DFT results

Crystal; Space group; System; Functional; Result
MgCd4SSe4; Imm2; (100) surface, 4.3 Å film; PBEsol; surface energy 0.33 J/m²
Mg3Lu; -; (111) surface slab, ca. 10 Å thick, outermost lutetium exchanged for scandium; LDA; "mean distance to the nearest neighbour 3.059 Å; height between the outermost atoms 7.858 Å; distance from a replaced site to the nearest atom of the rest of the film 3.028 Å"